bond-breaking step that turns adsorbed CH3CNCH2 into adsorbed CH2CNCH2 plus hydrogen adatom on Ni/Si-terminated NiSi(111) / harmonic transition-state theory on RPBE//rev-vdW-DF2 / log10 of the forward rate constant in s⁻¹ (200 °C) 0.9 / log10 of the forward rate constant in s⁻¹ (300 °C) 3.0 / log10 of the forward rate constant in s⁻¹ (400 °C) 4.4
the reaction AlH2(hfac)* → AlH(hfac)* + H* on Ru(0001), hfac: hexafluoroacetylacetonate / harmonic transition-state theory on rev-vdW-DF2 (remark: this method missed its lab check on barriers) / log10 of the forward rate constant in s⁻¹ (200 °C) 12.8 / log10 of the forward rate constant in s⁻¹ (300 °C) 12.8 / log10 of the forward rate constant in s⁻¹ (400 °C) 12.8 / log10 of the backward rate constant in s⁻¹ (300 °C, per site at unit coverages) 10.9 / log10 of the reaction probability per collision from the gas (300 °C) 0.0
the reaction SiI3N(C(CH3)(NCH(CH3)2))(CH(CH3)2)* → iPr-amd* + SiI3* on Si-terminated NiSi2(111), iPr-amd: N,N'-diisopropylacetamidinate / harmonic transition-state theory on optB88-vdW//rev-vdW-DF2 (remark: the same calculation in rev-vdW-DF2 missed its lab check on barriers; a lower, chelated state may have been missed) / log10 of the forward rate constant in s⁻¹ (200 °C) -4.2 / log10 of the forward rate constant in s⁻¹ (300 °C) -1.3 / log10 of the forward rate constant in s⁻¹ (400 °C) 0.7
the reaction Al(EtCp)I2* → AlI2* + (EtCp)* on Al/Co-terminated CoAl(110) / harmonic transition-state theory on rev-vdW-DF2 (remark: this method missed its lab check on barriers; a bond is so stretched that an adsorbate may be little more than its pieces; the program warned about an electronic state; the barrier may be far too high, as the path may not begin at the reactant's lowest pose) / log10 of the forward rate constant in s⁻¹ (200 °C) -0.4 / log10 of the forward rate constant in s⁻¹ (300 °C) 2.1 / log10 of the forward rate constant in s⁻¹ (400 °C) 3.9 / log10 of the backward rate constant in s⁻¹ (300 °C, per site at unit coverages) 2.5
the reaction SiI2CH3* → CH3* + SiI2* on Si-terminated tetragonal WSi2(112) / harmonic transition-state theory on RPBE//rev-vdW-DF2 (remark: only an estimate, as no saddle converged) / log10 of the forward rate constant in s⁻¹ (200 °C) -0.7 / log10 of the forward rate constant in s⁻¹ (300 °C) 1.6 / log10 of the forward rate constant in s⁻¹ (400 °C) 3.2
CH3C(C)C(CH)CH3* ⟶ CH3C(C)C(C)CH3* + H* dissociation on the mixed Ru/Si-terminated (110) facet of RuSi (CsCl type) / harmonic transition-state theory on optB88-vdW//rev-vdW-DF2 (remark: the same calculation in rev-vdW-DF2 missed its lab check on barriers) / log10 of the forward rate constant in s⁻¹ (200 °C) 9.9 / log10 of the forward rate constant in s⁻¹ (300 °C) 10.5 / log10 of the forward rate constant in s⁻¹ (400 °C) 10.9 / log10 of the backward rate constant in s⁻¹ (300 °C, per site at unit coverages) 9.3
the reaction SiH3SiH2SiH2* → SiH2SiH2* + SiH3* on Si-terminated Mo3Si(110) / harmonic transition-state theory on rev-vdW-DF2 (remark: this method missed its lab check on barriers; an adsorbate has partly split) / log10 of the forward rate constant in s⁻¹ (200 °C) 10.5 / log10 of the forward rate constant in s⁻¹ (300 °C) 10.8 / log10 of the forward rate constant in s⁻¹ (400 °C) 11.1
surface decomposition of SiClCH3* to SiCH3* + Cl* on the Si termination of CoSi2(111) / harmonic transition-state theory on RPBE//rev-vdW-DF2 / log10 of the forward rate constant in s⁻¹ (200 °C) 4.4 / log10 of the forward rate constant in s⁻¹ (300 °C) 5.8 / log10 of the forward rate constant in s⁻¹ (400 °C) 6.8 / log10 of the backward rate constant in s⁻¹ (300 °C, per site at unit coverages) 5.2
reaction Mo(N(CH3)2)3* → Mo(N(CH3)2)2* + N(CH3)2* on Mo/N-terminated β-Mo2N(001) / harmonic transition-state theory on optB88-vdW//rev-vdW-DF2 (remark: the same calculation in rev-vdW-DF2 missed its lab check on barriers; the program warned about an electronic state) / log10 of the forward rate constant in s⁻¹ (200 °C) 4.4 / log10 of the forward rate constant in s⁻¹ (300 °C) 6.0 / log10 of the forward rate constant in s⁻¹ (400 °C) 7.1 / log10 of the backward rate constant in s⁻¹ (300 °C, per site at unit coverages) 6.9
reaction Rh(cyclo[CH2CH2CHCHCH2CHCHCH])(acac)* → Rh(acac)* + cyclo[CH2CH2CHCHCH2CHCHCH]* on Rh(211), acac: acetylacetonate / harmonic transition-state theory on RPBE//rev-vdW-DF2 / log10 of the forward rate constant in s⁻¹ (200 °C) 7.9 / log10 of the forward rate constant in s⁻¹ (300 °C) 8.8 / log10 of the forward rate constant in s⁻¹ (400 °C) 9.3 / log10 of the backward rate constant in s⁻¹ (300 °C, per site at unit coverages) 7.3
reaction Al(C2H5)(acac)* → Al(acac)* + C2H5* on Al/Ni-terminated NiAl(110), acac: acetylacetonate / harmonic transition-state theory on r2SCAN+rVV10//rev-vdW-DF2 (remark: the same calculation in rev-vdW-DF2 missed its lab check on barriers) / log10 of the forward rate constant in s⁻¹ (200 °C) 3.6 / log10 of the forward rate constant in s⁻¹ (300 °C) 5.1 / log10 of the forward rate constant in s⁻¹ (400 °C) 6.2 / log10 of the backward rate constant in s⁻¹ (300 °C, per site at unit coverages) 10.2
reaction Pt(CH2)(CH3)2(Cp)* → Pt(CH3)2(Cp)* + CH2* on Si-terminated PtSi(011) (axes b < a < c) / harmonic transition-state theory on r2SCAN+rVV10//rev-vdW-DF2 (remark: the same calculation in rev-vdW-DF2 missed its lab check on barriers) / log10 of the forward rate constant in s⁻¹ (200 °C) 1.7 / log10 of the forward rate constant in s⁻¹ (300 °C) 3.8 / log10 of the forward rate constant in s⁻¹ (400 °C) 5.3 / log10 of the backward rate constant in s⁻¹ (300 °C, per site at unit coverages) 5.2
SiF3CH3* → CH3* + SiF3* on the Si-terminated (10-11) surface of hexagonal MoSi2 / harmonic transition-state theory on RPBE//rev-vdW-DF2 / log10 of the forward rate constant in s⁻¹ (200 °C) -13.3 / log10 of the forward rate constant in s⁻¹ (300 °C) -9.0 / log10 of the forward rate constant in s⁻¹ (400 °C) -6.0 / log10 of the backward rate constant in s⁻¹ (300 °C, per site at unit coverages) -7.2 / log10 of the reaction probability per collision from the gas (300 °C) -25.6
CH3CH2CH2CH* dissociation to CH3CH2CH2C* + H* at the (110) surface of molybdenum / harmonic transition-state theory on r2SCAN+rVV10//rev-vdW-DF2 (remark: the same calculation in rev-vdW-DF2 missed its lab check on barriers) / log10 of the forward rate constant in s⁻¹ (200 °C) 11.3 / log10 of the forward rate constant in s⁻¹ (300 °C) 11.7 / log10 of the forward rate constant in s⁻¹ (400 °C) 12.1 / log10 of the backward rate constant in s⁻¹ (300 °C, per site at unit coverages) 4.2
reaction Ti(N(CH3)2)2Cl2* + H* → Ti(N(CH3)2)Cl2* + HN(CH3)2* on Al-terminated γ-TiAl(110) / harmonic transition-state theory on rev-vdW-DF2 (remark: this method missed its lab check on barriers) / log10 of the forward rate constant in s⁻¹ (200 °C, per site at unit coverages) -1.3 / log10 of the forward rate constant in s⁻¹ (300 °C, per site at unit coverages) 1.6 / log10 of the forward rate constant in s⁻¹ (400 °C, per site at unit coverages) 3.7 / log10 of the backward rate constant in s⁻¹ (300 °C, per site at unit coverages) 4.1
reaction Cu(CF3C(O)CC(CF3)O)(vtms)* → Cu(vtms)* + CF3C(O)CC(CF3)O* on Al-terminated θ-CuAl2(001), vtms: vinyltrimethylsilane, SiC5H12 / harmonic transition-state theory on rev-vdW-DF2 (remark: this method missed its lab check on barriers) / log10 of the forward rate constant in s⁻¹ (200 °C) 4.4 / log10 of the forward rate constant in s⁻¹ (300 °C) 6.0 / log10 of the forward rate constant in s⁻¹ (400 °C) 7.2 / log10 of the backward rate constant in s⁻¹ (300 °C, per site at unit coverages) 1.0